Simulation summary

Crystal & Space group & Case & Theory & Remark & Result \\
\hline
S-substituted 2H-WSe$_2$ (P63/mmc, 1% of Se replaced, N_S = 3.2×10²⁰ cm⁻³) & - & bulk layered material, ordered neutral dopants, lattice constants fixed at pristine r2SCAN+rVV10 values, SOC neglected & TASK on r²SCAN+rVV10 geometries & not checked against measurements & doping-induced valence band edge shift (aligned at the host cores) 0.004 eV; remaining spectral weight at the top of the valence band 100 %; atom-projected weight of S at the valence band edge E$_V$ 0.4 %; ΔE$_{CBM}$ (doped minus undoped, host cores aligned) 0.004 eV; spectral weight retained by the conduction band edge 100 %; fraction of the conduction band edge state on sulfur 0.2 % \\
beryllium- and hafnium-codoped wurtzite GaN, with 8.33% and 8.33% of cation sites occupied, respectively & - & unstressed, one Ga$_{40}$Be$_4$Hf$_4$N$_{48}$ SQS, +P to −P along the lowest unconstrained path located, 48 f.u. switched & r²SCAN+rVV10 & - & V$_{TS}$ per cation 23.11 Å^3; c/a ratio at the saddle point 1.627; calculated E$_{gap}$ (at the transition state) 2.2 eV \\
TiO$_2$ (anatase, 16 f.u.) with Ti partially replaced by 1 Sc and 1 P & - & most stable of the configurations tested, unstressed P1 structure, axes as in ideal anatase with a ≤ b, single-domain constant-strain values at 0 K & DFT (PBEsol) & the same calculation in r2SCAN+rVV10 missed its lab check; the cell is polar, so this may be a frozen ferroelectric's response & dielectric constant along b between fields of ±1 MV/cm 68.3; field-induced polarization at 1 MV/cm along the b axis, for the stiffer field polarity 5.91 μC cm⁻²; stored energy density U under an electric field of 1 MV/cm in the less polarizable sense along b 2.69 J/cm³; P$_{ind}$ along b at 1 MV/cm (softer field polarity) 6.00 μC cm⁻²; charged energy density for a b-axis field of 1 MV/cm with the dielectrically softer polarity 2.75 J/cm³ \\
surface-fluorinated monoclinic HfO$_2$($\bar{1}$11) (F coverage: 18.3 atoms/nm²) & - & etch step HCl(g) → Cl (on 1 Hf) + H (on 1 O), with the surface's Hf-F and Hf-F formed, and O-Hf and Hf-F parted (HCl splitting its H-Cl bond, starting over Hf and O), lateral cell area of 1.31 nm² & ωB97M-V//r²SCAN+rVV10 & not checked against measurements; a higher saddle may lie on the way; the saddle covers only a later part of the step; the surface is metastable, as it has a lower form & activation energy E$_a$, referenced to the adsorbed state 1.09 eV; energy of the TS referenced to the separated reactants 0.72 eV; overall activation energy, taken as the largest climb from any state to a later one 1.09 eV \\
gas-phase protolysis Pt(CH3)(cod)I + HI → Pt(cod)I2 + CH4 & - & cod: 1,5-cyclooctadiene & PBE0-D3(BJ)//ωB97X-D3(BJ) & the same calculation in ωB97M-V missed its lab check on activation energies & ΔH‡(298 K) relative to separated reactants on the singlet surface 37.8 kJ/mol \\
clean Nb(110) surface after uptake of 3.3 F atoms/nm² & - & reaction HF(g) → F(surface) + 1/2 H2(g), lateral cell area of 0.92 nm² & r²SCAN+rVV10 & this method missed its lab check & mean ΔE$_{rxn}$ from zero up to this coverage -2.33 eV \\
As$_2$Se$_3$ (amorphous) & - & reaction Se-Se + H2O → Se-OH + H-Se of one molecule with one Se-Se bond, at one 2.31 Å bond picked as typical, with the attacked Se bonded to 1 Se and 1 As, and the leaving Se to 1 Se and 1 As at an angle of 103° to the bond, at the transition state & r²SCAN+rVV10 & a learned potential made the glass; other bonds change too & imaginary frequency (rest of the glass fixed) 297 cm-1; distance between the attacked and leaving Se atoms 3.99 Å; separation between the Se under attack and the incoming molecule's O 1.92 Å; O(molecule)–H(transferred) distance 1.40 Å; distance of the transferred hydrogen atom from the leaving selenium atom 1.61 Å \\
amorphous In-Zn oxide (In:Zn = 1:1) & - & In atom (bonded to 6 O; 3.84 Å from the defect) at an O vacancy with one H 2.0 Å away (charge -1; as H on metal; the missing O was bonded to 3 In and 1 Zn; the metals nearest to the vacant site are Zn at 1.5 Å, In at 2.0 Å, In at 2.3 Å, In at 2.8 Å and In at 3.0 Å) & r2SCAN meta-GGA & not checked against measurements; a learned potential made the glass; it may ionize in a larger cell; metals trap two of the electrons, and in HSE06 such forms are almost never as stable as charge +1; without the cell's charged background, about 0.2 eV higher per unit of positive charge; with the core hole its sign may differ & initial-state In 1s core-level shift (CLS) from the mean In binding energy in the defect-free film 0.10 eV; change in the atom's initial-state In 1s binding energy on introducing the defect -0.04 eV \\
strontium- and germanium-codoped wurtzite GaN, with 4.17% and 4.17% of cation sites occupied, respectively & - & zero stress, one Ga$_{44}$Sr$_2$Ge$_2$N$_{48}$ special quasirandom structure (SQS) & DFT (PBEsol) & not checked against measurements & square of the thickness-mode electromechanical coupling factor k$_t$ 1.5 % \\
Cl occupying the oxygen site in underdense a-InGaZnO$_4$ (ρ = 5.53 g cm⁻³) & - & - & DD-PBE0 & a learned potential made the glass; not checked against measurements; a lower hop is often missed; one hop doesn't show how mobile it is; the sites that gave a value needn't be typical & std. dev. over sites of the minimum single-hop Cl migration energy, charge state +1 0.47 eV \\
Te-doped InGaZnO$_4$ (R3m, 11.1% of Ga sites substituted, 1.4×10²¹ cm⁻³) & - & Ga and Zn on separate crystal planes, periodically arranged neutral dopants, cell fixed to the undoped r2SCAN one, site point group m, spin-orbit interaction omitted & TASK on r²SCAN geometries & not checked against measurements; another form is close in energy, and other methods may prefer it & conduction band velocity normalized to the undoped band's at the level one electron per dopant would reach (corrected for the dopant array's band folding) 0.95; Bloch character of the unfolded conduction band at the filling level for one electron per dopant atom 80 %; fraction of conduction-band weight on tellurium at the level one electron per dopant would fill to 3.9 %; contribution of the replaced host atom to the conduction band before doping, at the Fermi level for one electron per dopant 2.1 % \\
amorphous Ti$_{30}$Al$_{45}$N$_{25}$ (a-Ti$_{30}$Al$_{45}$N$_{25}$) & - & melt-and-quench structure, atoms held fixed & LDA + Kubo-Greenwood on PBEsol geometries & the same calculation in r2SCAN missed its lab check on glasses; its elements have begun to separate, so it may depend on the cell's size; a learned potential made the glass & resistivity at 0 K 188 μΩ cm \\
bare GaN(10-10) & - & etch step CCl4(g) → CCl3 (on 2 Ga) + Cl (on 1 Ga), where the CCl3 is held only through its Cl, with no bond from its C to the surface (CCl4 breaking its C-Cl bond), 0.99 nm² cell & RPBE//r²SCAN+rVV10 & not checked against measurements & reactant adsorption energy (negative if bound) 0.12 eV \\
c-boron nitride & - & boron-site iron (Fe$_{\mathrm{B}}$), charge -1, spin 2, about D2d symmetry, nucleus: B with 4 N at 1.56 to 1.57 Å, 3.61 Å from the atom with the most spin, mean of 6 alike & HSE06 hybrid DFT & in a test radical the isotropic part was over 25% off the all-electron value & boron-11 hyperfine tensor eigenvalue closest to zero -0.59 MHz; intermediate-magnitude principal value of the ¹¹B hyperfine tensor -0.60 MHz; ¹¹B hyperfine tensor eigenvalue of largest magnitude 1.01 MHz; core-polarization contribution to the ¹¹B isotropic hyperfine coupling constant 0.00 MHz \\
reaction CH$_3$F* → CH$_3$* + F* on Al-terminated D023-ZrAl$_3$(110) & - & - & r²SCAN+rVV10//rev-vdW-DF2 & not checked against measurements & Δ$_r$E for separately adsorbed species -2.55 eV \\
aqueous Ti-O scission with HF as the etching species (Ti(OH)$_3$-OTi(OH)$_3$ cluster for TiO$_2$) & - & no further explicit waters, etchant at 1 mol/L, an alternative to the lowest path found, a path on which the metal first binds the new group & r²SCAN-D4/SMD//B3LYP-D4 & this method missed its lab check; the metal has fewer neighbors than in many solids, so may react far more easily than its film; the metal may hold too few waters; ωB97M-V's barriers on metals are below measured ones; forms with a further bridge, which can be much lower, were left out & Δ‡G at 25 °C (greatest increase from the reactants or any preceding local minimum) 72.1 kJ/mol \\
non-crystalline Ga-Zn oxide of metal composition Ga:Zn = 5:1 & - & O atom (bonded to 3 Ga; 2.50 Å from the defect) at interstitial H (charge +1; as a hydroxyl; nearest metals Ga at 2.4 Å, Ga at 2.4 Å, Ga at 2.4 Å, Ga at 2.5 Å and Ga at 2.9 Å) & r2SCAN meta-GGA & not checked against measurements; a learned potential made the glass; without the cell's charged background, about 0.2 eV higher per unit of positive charge; with the core hole its sign may differ & initial-state O 1s core-level shift (CLS) from the mean O binding energy in the defect-free film -0.20 eV; change in the atom's initial-state O 1s binding energy on introducing the defect 0.02 eV \\
non-crystalline In-Zn oxide of metal composition In:Zn = 2:1 & - & pristine & r2SCAN meta-GGA & such values missed their lab check; a learned potential made the glass & ¹⁷O NMR quadrupolar coupling C_Q (mean absolute value, averaged over 8 melt-quench models) 2.76 MHz; ¹⁷O ⟨abs(C_Q)⟩ (min over 8 quenched cells) 2.62 MHz; highest per-sample mean magnitude of the ¹⁷O nuclear quadrupole coupling constant C_Q across 8 quenched samples 2.95 MHz; 1σ scatter of the mean quadrupole coupling constant magnitude C_Q of ¹⁷O over 8 quenched samples 0.10 MHz; mean size of the quadrupole coupling C_Q of ⁶⁷Zn, mean over 8 quenched samples 20.7 MHz; minimum mean magnitude of the ⁶⁷Zn nuclear quadrupole coupling constant C_Q over 8 quenched samples 19.6 MHz \\
iridium monosilicide (IrSi) & Pnma, #62 & bound Br–vacancy pair, with the vacancy on the Si site, & RPBE on rescaled r²SCAN geometries & not checked against measurements; the lowest interstitial has a host atom off its site, which may take a high barrier to reach; the small cell strains the interstitial, raising its energy & log10 of the vacancy concentration per host atom required to trap 50% of the Br at 100 °C -64.6; log10 of the vacancy concentration per host atom required to trap 50% of the Br at 400 °C -35.7; log10 of the vacancy concentration per host atom required to trap 50% of the Br at 800 °C -22.3 \\
amorphous SiO$_2$ surface carrying 4.1 × 10¹⁴ OH/cm² & - & band of the C-C stretch of CH3 bonded to C (the lower in wavenumber of 2 such; 2 modes per cell) at the reacting site after the step O-H* + SiMe3(NEt2) → O-SiMe2(NEt2)* + CH4, lateral cell size 1.5 nm² & rev-vdW-DF2 & one small patch, and a learned potential made the glass; the product may have lower forms & average length of the stretching bonds 1.529 Å \\
bare (0001)-oriented slab of hexagonal La$_2$O$_3$ & - & N atom (bonded to 2 C and Hf) of intact adsorbed Hf(NMe2)4, surface coverage 0.83 nm⁻² & r²SCAN+rVV10 & - & bonded N–C distance 1.45 Å; bonded N–Hf distance 2.10 Å; vertical position with respect to the top non-H surface atom prior to adsorption 4.5 Å \\
Cl-capped Si(111) (one Cl per first-layer Si) functionalized with 5.2 F per nm² by displacement of Cl & - & recoil ejection of SiF from the surface, COM kick to SiF along the outward normal, 3 Si-Si bonds to slab, group's Si at depth 2.06 Å from topmost atom, A$_{cell}$ = 1.15 nm², T = 0 K & r2SCAN meta-GGA & - & mean Si-Si anchoring bond length, pre-kick 2.35 Å; Si-F interatomic distance within the group, before the kick 1.61 Å; net Bader charge on the group before the kick -0.09 e \\
solid Fe & Im-3m & etch reaction Fe(s) + Hhfac(g) → Fe(hfac)(g) + 0.5 H2(g) & r²SCAN+rVV10 & another spin state is close in energy & ΔE$_{rxn}$ per atom removed (overall reaction) 2.74 eV \\
non-crystalline Al$_2$O$_3$ carrying 7.2 OH per nm² of surface & - & surface O atom (bonded to H and 2 Al, and to Zr of the adsorbate; donating an H bond to O; 1.2 Å below the adsorbate-free surface's top heavy atom) beside intact adsorbed Zr(NEtMe)4, surface coverage 0.45 nm⁻² & PBEsol ΔSCF on r²SCAN+rVV10 geometries & its lab check passed, but had no case like this; one small patch, and a learned potential made the glass; the surface is metastable, as it has a lower form; at best metastable, as a reacted form is lower; a bond of the surface opens & O 1s binding energy (referenced to the vacuum level of the adsorbate-free surface, calibrated to one measured line) 537.17 eV; O 1s core-level shift with respect to the substrate line 1.13 eV \\